optB88-vdW//rev-vdW-DF2 gives the loss of one H atom from adsorbed CH$_3$OH to the Mo(110) surface, leaving CH$_3$O* and H*, at a (CH$_3$)$_3$CN precoverage of 2.9 per nm² (lateral cell area: 1.75 nm²) (remark: the same calculation in rev-vdW-DF2 missed its lab check on clean surfaces' barriers; any barrier to entering the layer is left out) an energy of the transition state relative to the gas-phase reactant of -0.31 eV.
RPBE//rev-vdW-DF2 gives CH$_3$CH(CH$_3$)OH* → CH$_3$CH(CH$_2$)OH* + H* on Ru(0001) with 3.1 Me-amd per nm² (1.59 nm² cell, Me-amd: N,N'-dimethylacetamidinate) (remark: the barrier may be too high, as the path starts above the reactants' lowest state) an energy of the transition state relative to the gas-phase reactant of 2.82 eV.